Computed values

We ran DFT-r2SCAN on a Bi2IrO6(11-1) slab (Pc) (O termination above O and O and, on the other side, 2 O termination above Bi) and found that its avg. surface energy γs is 0.68 J/m² and its mean surface stress (fxx + fyy)/2 (tension positive) is 0.3 N/m.
We ran DFT-r2SCAN on a Ca3Ni4Si4(211) slab (I-43m) (Si termination above 2 Si and, on the other side, CaNiSi termination above 2 Ni) and found that its avg. surface energy γs is 1.46 J/m² and its mean surface stress (fxx + fyy)/2 (tension positive) is 0.9 N/m.